Calculated properties

r²SCAN predicts that a (0001)-oriented surface of NbNi3 (#194) (4.3-Å-thick slab) has a surface energy per unit area of 2.2 J/m^2.
r2SCAN+rVV10 predicts that a neutral Se-site vacancy (VSe) (next to 2 Ni and 1 Rh) in RhNi3Se8 (#164) (pure-element reservoirs, 36-atom supercell) (remark: doubtful: it includes the strain energy of another functional's geometry) has a formation energy E_f of 1.4 eV.